First-principles data

LDA run on AlPtCaSr (R3m), gold atom occupying a platinum lattice site, doped with 25% gold finished: density of states within about 0.4 eV of the Fermi level = 0.778 states/eV per atom
r²SCAN run on In2RhY6 (P-62m), neutral vacant yttrium site (13-fold site), 27 atoms/cell finished: density of states within about 0.4 eV of the Fermi level = 1.160 states/eV per atom
PBEsol run on Co4Ni3 (Immm), (100) surface, 6.1 Å film finished: surface energy = 2.83 J/m2
r2SCAN+rVV10 run on MgBi2Te4 (R-3m) (remark: doubtful) finished: electron effective mass = 0.16 m_e
SCAN0 run on SrTl2O2 (R-3m), In substituting for Tl, 1 in 14 finished: theoretical widest gap near the Fermi level = 2.571 eV, theoretical gap between filled and empty levels = 2.571 eV
HSE06 run on AgBS2, film, in (100) orientation,, approximately 13 Å thick, indexed in the unit cell of the ordered structure finished: electron affinity = 3.99 eV
vdW-DF3-opt2 run on A15 IrNb3, lead atom occupying an iridium lattice site, 1 of 8 replaced finished: density of states within about 0.4 eV of the Fermi level = 0.853 states/eV per atom
PET-OMat-S (machine-learned potential) run on Fe4NbTi (F-43m), cobalt atom occupying an iron lattice site, 1 of 16 replaced finished: substitution energy = 0.00 eV